Computed values

Compound, Symmetry, System, Functional, Remark, Result
Sn5Ge7, #143, "In incorporated on the Sn sublattice (In_Sn) (next to 1 Ge and 3 Sn), site fraction 1/15", LDA, doubtful: it includes the strain energy of another functional's geometry, substitution energy 0.25 eV
CaNi5Al7, #44, "neutral antisite Al on the Ni sublattice (Al_Ni) (next to 6 Al and 4 Ni), calculated in a cell of 26 atoms", PBEsol, -, density of states within about 0.4 eV of the Fermi level 0.407 states/eV per atom
MgZnIn, -, "(11-20) film, about 9 Å thick, with Tl for the outermost In", PBEsol, -, density of states within about 0.2 eV of the Fermi level 0.394 states/eV per atom
Sr3NbFe2O9, P-3m1, "neutral Sr vacancy (site 2 of 2), 45-atom cell", r2SCAN, -, density of states within about 0.4 eV of the Fermi level 0.091 states/eV per atom; spin polarisation near the Fermi level 43.39 %; net spin moment of the cell 25 μB; largest spin moment on one atom 3.651 μB
Hf2Ni3Cu4, #12, -, EV93, -, density of states within about 0.4 eV of the Fermi level 0.536 states/eV per atom
(001) HfPdAu2 surface, #59, 5.0 Å slab, MS0, doubtful, work function 4.71 eV
(11-20) SnSi3C surface, #160, 7.4 Å slab, optPBE-vdW, -, density of states within about 0.2 eV of the Fermi level 0.231 states/eV per atom
AgLaCdF6, #174, -, HSE06, -, volume 13.9 Å³ per atom
RbAuS2O8, #2, "neutral Cu at an interstitial site (Cu_i), calculated in a cell of 36 atoms", EV93, -, net spin moment of the cell 0.993 μB; largest spin moment on one atom 0.542 μB
Na2PbMnCl6, #146, -, r²SCAN+rVV10, -, largest spin moment on one atom 4.557 μB
(11-20) KIrS2 surface, #160, 16.6 Å slab, r²SCAN+SOC, -, ionization potential 3.38 eV
Ba2Pt6SiAs, R-3m, -, PBEsol, -, bulk modulus 127 GPa